the fcc Cu(111) / CsCl-type OsAl(110) junction (listed from the bottom up, matched at 12:5 surface cells, strained by up to 1.7%, each crystal's close-packed rows turned from the last one's by 5°) was studied in DFT-r2SCAN (remark: an idealized interface), where its σ_Bader(Cu, bottom) equals -1.6 e/nm² and its Bader net charge per unit area, upper OsAl equals 1.6 e/nm². Within r²SCAN+rVV10//rev-vdW-DF2, the reaction AlH3(N(CH3)3)(g) + RuO4(g) → RuAl(s) + 1/6 N(CH3)3(g) + 5/6 CH3NCH2(g) + 5/6 CO(g) + 19/6 H2O(g) (remark: this method missed its lab check, putting depositions too far uphill) is found to have an electronic reaction energy ΔEr of -5.55 eV, a reaction free energy at 200 °C with each gas at 1 bar of -7.67 eV, a reaction free energy at 300 °C with each gas at 1 bar of -8.13 eV and a reaction free energy at 400 °C with each gas at 1 bar of -8.59 eV. Within HSE06 ΔSCF on r²SCAN+rVV10 geometries, a surface Al atom (bonded to 3 O; level with the surface's top heavy atom; one of 7 alike) of pristine (0001) facet of α-phase Al₂O₃ is found to have an EB(Al 2p3/2) − EB(substrate Al 2p3/2) of 0.43 eV. Within scalar-relativistic LDA, a two-atom system of uncharged Ne and Pt in free space (lowest electronic state found, classical scattering by the repulsive part of the potential, by centre-of-mass energy) (remark: not checked against measurements) is found to have a diffusion cross-section Q⁽¹⁾ at E = 100 eV of 3.37 Å², a diffusion cross-section Q⁽¹⁾ at E = 300 eV of 2.07 Å², a diffusion cross-section Q⁽¹⁾ at E = 1000 eV of 1.08 Å² and a diffusion cross-section Q⁽¹⁾ at E = 3000 eV of 0.539 Å². Within ωB97M-V/SMD//B3LYP-D4, the third intermediate in the aqueous oxidation of the Ge-Si bond of Ge(OH)3-SiH3 (a cluster model of SiGe) by HO2⁻ (3 further explicit waters, etchant at 1 mol/L, multistep oxidation; at this point: with the bond broken and nothing in its place) is found to have an IAO net charge q(Ge) of the central atom of 0.82 e and an intrinsic atomic orbital (IAO) charge of the departing silicon of 1.05 e. the reaction CHOH* → COH* + H* on Al-terminated γ-TiAl(110) was studied in rev-vdW-DF2 (remark: not checked against measurements), where its ΔE_rxn (species adsorbed separately) equals -0.57 eV. Within ωB97M-V//ωB97X-D3(BJ), the gas-phase conversion of SiH₂Cl₂ to SiH₂ClN(CH₃)₂ via protonolysis by HN(CH₃)₂ with release of HCl is found to have an Eckart-barrier tunneling enhancement factor at the highest saddle point at 100 °C of 1, an Eckart-barrier tunneling enhancement factor at the highest saddle point at 200 °C of 1, an Eckart-barrier tunneling enhancement factor at the highest saddle point at 300 °C of 1 and an Eckart-barrier tunneling enhancement factor at the highest saddle point at 400 °C of 1. Within LAK ΔSCF on r²SCAN geometries, an O atom (bonded to 3 Hf at 2.03 to 2.57 Å and 1 Ti at 2.16 Å; 2.4 Å into the monoclinic HfO2(001) from the electrode's outer plane) in a stack of m-HfO₂(001) with TiN(111) top and bottom electrodes (remark: atoms' shifts narrowly missed their lab check; one small model of the interface; the shift's zero is unsure by a few tenths of an eV) is found to have an O 1s binding energy shift relative to the average in monoclinic HfO₂(001) at 3 to 5.5 Å from the metal of -0.74 eV. electron-impact dissociative attachment of WClBr gas forming WCl and Br⁻ was studied in CCSD(T)//ωB97X-D3(BJ) (remark: not checked against measurements; a ground state's spin is unsure), where its thermochemical threshold at 0 K equals 0.60 eV. Within r²SCAN+rVV10 on rescaled rev-vdW-DF2 geometries, Ge in place of one Al atom in the top plane of the Al/Ni-terminated NiAl(110) surface (remark: the same calculation in rev-vdW-DF2 missed its lab check on pure metals) is found to have a Ge_Al defect formation energy with chemical potentials from solid Ge and solid Al of 0.26 eV and a seg. energy (ref. like site at depth 4.2 Å, negative favors this site) of -0.84 eV. Within binary-encounter-Bethe (BEB) theory on Hartree-Fock orbitals with an ωB97M-V threshold, gaseous MoOCl (name: chlorooxomolybdenum) (remark: not checked against measurements; Hartree-Fock's electronic state may differ from DFT's) is found to have an ionization rate constant Kiz for Maxwellian electrons at Te = 2 eV of 2.5e-16 m³/s, an ionization rate constant Kiz for Maxwellian electrons at Te = 3 eV of 1.9e-15 m³/s, an ionization rate constant Kiz for Maxwellian electrons at Te = 5 eV of 1.2e-14 m³/s and an ionization rate constant Kiz for Maxwellian electrons at Te = 10 eV of 6.1e-14 m³/s. Within harmonic transition-state theory on optB88-vdW//rev-vdW-DF2, *AlH(CH₃)₂ decomposition to *AlH(CH₃) + *CH₃ over the Al-terminated (001) facet of θ-phase CuAl₂ with acetylacetonate (acac) preadsorbed at 2.2 nm⁻² (1.83 nm² cell, acac: acetylacetonate) (remark: the same calculation in rev-vdW-DF2 missed its lab check on clean surfaces' barriers; the surface itself rearranges; the layer rearranges into a higher form than its reference, and a lower one may exist; the layer has a lower arrangement that the search missed; counts from the reactant's rearranged layer) is found to have a log10(k_rev/s⁻¹) at 300 °C, per site at unit coverages of 7.9. Within PBE0-D3(BJ)//ωB97X-D3(BJ), gaseous Ni(NMe2) (name: (dimethylamido)nickel) (remark: not checked against measurements; a ground state's spin is unsure) is found to have an adiabatic electron affinity (EA_a) of 0.88 eV and an anion vertical detachment energy of 0.97 eV. Within DFT-r2SCAN, an O atom (bonded to 1 Ga and 3 Zn; 2.78 Å from the defect) at an O vacancy (charge 0; the missing O was bonded to 2 In and 1 Ga; nearest metals In at 1.5 Å, Ga at 1.7 Å, In at 2.5 Å, Zn at 3.2 Å and In at 3.5 Å) in amorphous InGaZnO4 of low density (5.53 g/cm³) (remark: such values missed their lab check; a learned potential made the glass) is found to have a ¹⁷O C_Q of -2.26 MHz and an asymmetry parameter η of the electric field gradient tensor of 0.14. The reaction HfCl4 → HfCl3* + Cl* at a full inhibitor layer of N,N-dimethylaniline (bound by PhNMe2 → C8H10N* + ½ H2; 1.9 per nm²) on bare Ru(0001) (1.57 nm² cell, gas at 10 Pa) was studied in transition-state theory on rev-vdW-DF2//r²SCAN+rVV10 (remark: not checked against measurements; from a constrained structure, not a true saddle; the inhibitors move aside, over an unknown barrier; the product can fall back, so it assumes a further step that takes 1 s; the top may be a constrained point on the way into the layer; with estimated vibrations), where its base-10 logarithm of the per-site net rate in s⁻¹ at 150 °C, assuming no competing reactions equals -17.1, its base-10 logarithm of the per-site net rate in s⁻¹ at 250 °C, assuming no competing reactions equals -16.4 and its base-10 logarithm of the per-site net rate in s⁻¹ at 350 °C, assuming no competing reactions equals -15.8. Within DFT-PBEsol, the InP(110)-supported Cu_5 cluster (bare support) (lowest form found, unreacted with the surface) (remark: the same calculation in r2SCAN+rVV10 missed its lab check; an atom lies within the surface; may include a change of the surface itself; includes the cost of raising sunken adatoms to the surface; rests on an intact structure that is metastable against reacting with the surface) is found to have an average adatom–adatom binding energy per atom of the cluster, isolated-adatom reference (positive = attractive) of 0.46 eV and a single-atom removal energy, referenced to an isolated adatom on the surface of 0.24 eV.